r2SCAN predicts that α-CsSnI3 in Pm-3m (+2.4% uniaxial strain along [111], other dimensions held) (remark: doubtful) has an energy relative to the unstrained cell of 2.049 meV/atom.
PBE gives monoclinic SnGeSb2Te5 in Cm, #8 (+1% [001] uniaxial strain) an energy relative to the unstrained cell of 0.245 meV/atom and a uniaxial stress, positive in tension of 0.337 GPa.
SevenNet-l3i5+D3(BJ) (machine-learned potential) gives orthorhombic barium hafnium titanium oxide Ba3HfTi2O9 in Amm2, #38 (-2.4% [001] uniaxial strain) an energy relative to the unstrained cell of 4.709 meV/atom and a uniaxial stress, positive in tension of -4.688 GPa.
rev-vdW-DF2 predicts that tetragonal ordered Hf0.25Zr0.75O2 in P-4m2, #115 (-0.8% (001) biaxial strain) has an energy relative to the unstrained cell of 2.837 meV/atom and a mean in-plane stress, positive in tension of -4.620 GPa.
PBE gives γ-Ge3N4 in Fd-3m (+2% uniaxial strain along [110], other dimensions held) an energy relative to the unstrained cell of 5.278 meV/atom and a uniaxial stress, positive in tension of 8.800 GPa.
PBEsol predicts that Pt2Pb7Sn in Cm (+0.5% biaxial strain in the (001) plane) has an energy relative to the unstrained cell of 0.413 meV/atom and a mean in-plane stress, positive in tension of 0.497 GPa.
PBEsol gives rhombohedral yttrium monoaluminate (YAlO3) in R-3c, #167 (+2.25% (0001) biaxial strain) an energy relative to the unstrained cell of 14.73 meV/atom and a mean in-plane stress, positive in tension of 10.44 GPa.
CHGNet 0.3.0 (machine-learned potential) gives hexagonal Ti3B2Si in P63/mmc, #194 (+1.6% biaxial strain parallel to (0001), zero out-of-plane strain) an energy relative to the unstrained cell of 5.889 meV/atom and a mean in-plane stress, positive in tension of 4.537 GPa.
MACE-MPA-0 (machine-learned potential) predicts that monoclinic ordered PdNiGe0.5Si1.5 in Pm, #6 (-0.5% (001) biaxial strain) has an energy relative to the unstrained cell of 0.431 meV/atom and a mean in-plane stress, positive in tension of -1.015 GPa.
bond-order (force field) predicts that CdZnTe2 in R3m (+1.2% shear strain between [1-100] and [0001]) has an energy relative to the unstrained cell of 0.290 meV/atom and a shear stress of 0.252 GPa.
SevenNet-0 (machine-learned potential) gives trigonal ordered Al0.5Ga0.5N in P3m1, #156 (-1.5% [1-100] uniaxial strain) an energy relative to the unstrained cell of 2.080 meV/atom and a uniaxial stress, positive in tension of -3.952 GPa.
PBEsol gives VTaO4 in I41md (+2% biaxial strain in the (001) plane, other dimensions held) (remark: doubtful) an energy relative to the unstrained cell of 13.15 meV/atom.